rock-salt TiN [Fm-3m], neutral N vacancy, 32-atom cell, Ti-rich; PBE (remark: doubtful: it includes the strain energy of another functional's geometry); formation energy -0.93 eV
chalcopyrite Ga0.5Al0.5P, neutral antisite Ga on the Al sublattice, 32 atoms per supercell, pure elements as reference; PBE+D3(BJ) (remark: doubtful: it includes the strain energy of another functional's geometry); formation energy 0.36 eV
β-Si3N4, neutral vacancy on the N sublattice (site 1 of 2), silicon-rich, 42 atoms/cell; MACE-MPA-0 (machine-learned potential); formation energy 2.50 eV
rutile ZnF2 [P42/mnm], neutral O interstitial, 24-atom cell, Zn-rich; SevenNet-l3i5 (machine-learned potential); formation energy 2.98 eV
ScCu2InO4 [P-3m1], neutral In vacancy, under -1% of biaxial strain in the (0001) plane, 32-atom cell, from the pure elements; PBEsol; formation energy 5.87 eV
monoclinic ordered In0.5Al1.5O3 [Cm], neutral vacancy on the Al sublattice (site 1 of 3), 30 atoms per supercell, pure elements as reference; MACE-MPA-0 (machine-learned potential); formation energy 10.91 eV
zinc-blende SiC, neutral H in an interstitial position, carbon-rich, 54 atoms/cell; PBEsol; formation energy 2.29 eV
Sb2SeTe2, neutral vacancy on the Sb sublattice (next to 3 Se and 3 Te) in a sheet, 35 atoms per supercell, pure elements as reference; PBEsol; formation energy 1.70 eV
trigonal TiSnS4 [P-3m1], neutral vacancy on the S sublattice (next to 3 Ti), in-plane strain: -1.2% biaxial, plane: (0001), cell size: 24 atoms, μi = μi(pure element); SevenNet-l3i5+D3(BJ) (machine-learned potential); formation energy 2.43 eV
SnGe3 [P63mc], neutral Ge-on-Sn antisite, 32-atom cell, Sn-rich; revTPSS (remark: doubtful: it includes the strain energy of another functional's geometry); formation energy -0.19 eV
ReRuB4 [P-6m2], neutral B vacancy (site 1 of 2), 24-atom cell, from the pure elements; r²SCAN; formation energy 2.37 eV
trigonal InGa3Al2N6 [P3m1], neutral O in an interstitial position, 36 atoms per supercell, pure elements as reference; PBE; formation energy 0.58 eV
cubic Li2MgSi [P-43m], neutral vacancy on the Li sublattice (site 2 of 3), 32 atoms per supercell, pure elements as reference; PBEsol; formation energy 0.74 eV
rhombohedral MgSiAs2 [R-3m], neutral vacancy on the Mg sublattice, 52 atoms per supercell, pure elements as reference; PBEsol; formation energy 1.58 eV
orthorhombic ordered Hf0.25Zr0.75O2 [Pmm2], neutral native Zr interstitial, 24 atoms per supercell, pure elements as reference; SCAN (remark: doubtful: it includes the strain energy of another functional's geometry); formation energy 3.21 eV
orthorhombic GaAl2P3 [Imm2], neutral H in an interstitial position, 30 atoms per supercell, pure elements as reference; RPBE (remark: doubtful: it includes the strain energy of another functional's geometry); formation energy 1.98 eV
M'-type YTaO4, neutral vacancy on the O sublattice (3-fold site), 24 atoms per supercell, pure elements as reference; PBE; formation energy 6.49 eV
rhombohedral GaAlNP [R3m], neutral antisite P on the Al sublattice, 28 atoms per supercell, pure elements as reference; PBE; formation energy 1.75 eV
orthorhombic Ti3MoAl8 [Imm2], neutral C in an interstitial position, 24 atoms per supercell, pure elements as reference; PBEsol; formation energy 0.07 eV
HfWN2 [P3], neutral Hf vacancy (6-fold site), 36-atom cell, from the pure elements; PBE; formation energy 4.22 eV
Ag9In2Sn [P2/m], neutral In vacancy, 24-atom cell, from the pure elements; PBEsol; formation energy 1.12 eV
WMoS2Te2 [P3m1], neutral Te vacancy (next to 3 Mo), 24-atom cell, from the pure elements; PET-OMat-S (machine-learned potential) (remark: doubtful: it includes the strain energy of another functional's geometry); formation energy 1.94 eV
monoclinic Hf2ZrMoPb2 [C2/m], neutral antisite Pb on the Hf sublattice, 36 atoms per supercell, pure elements as reference; PW91 (remark: doubtful: it includes the strain energy of another functional's geometry); formation energy 2.08 eV
In2AlAs3 [I-4m2], neutral Al vacancy, 30-atom cell, from the pure elements; PBEsol; formation energy 3.71 eV
trigonal MoVSTe3 [P3m1], neutral vacancy on the Mo sublattice, 24 atoms per supercell, pure elements as reference; PBE+D3(BJ); formation energy 2.95 eV
monoclinic ordered Si0.5Ge2.5N4 [Pm], neutral vacancy on the N sublattice (site 3 of 8), 28 atoms per supercell, pure elements as reference; PBE+D3(BJ) (remark: doubtful: it includes the strain energy of another functional's geometry); formation energy 2.35 eV
trigonal MoSiC2 [P3m1], neutral native C interstitial, 32 atoms per supercell, pure elements as reference; r²SCAN; formation energy 1.92 eV
orthorhombic ordered Ga0.4Al0.6P0.6As0.4 [Imm2], neutral antisite Ga on the As sublattice, 30 atoms per supercell, pure elements as reference; SevenNet-0 (machine-learned potential); formation energy 1.78 eV
monoclinic Li4Nb3Mn3Te2O16 [Cm], neutral vacancy on the Li sublattice (site 1 of 4), 28 atoms per supercell, pure elements as reference; r²SCAN+rVV10 (remark: not the ground state; doubtful: it includes the strain energy of another functional's geometry); formation energy 2.39 eV
orthorhombic ordered In0.5Al0.5P0.5Sb0.5 [Pmm2], neutral antisite In on the Al sublattice, 32 atoms per supercell, pure elements as reference; PET-OMat-S (machine-learned potential); formation energy 0.38 eV
monoclinic ordered Sn0.25Ge0.75S0.25Se0.75 [Pm], neutral antisite S on the Ge sublattice (site 2 of 3), 32 atoms per supercell, pure elements as reference; rVV10; formation energy 1.48 eV
trigonal PtSTe [P-3m1], neutral antisite S on the Pt sublattice (next to 6 S), 24 atoms per supercell, pure elements as reference; MACE-MPA-0 (machine-learned potential) (remark: doubtful: it includes the strain energy of another functional's geometry); formation energy 1.66 eV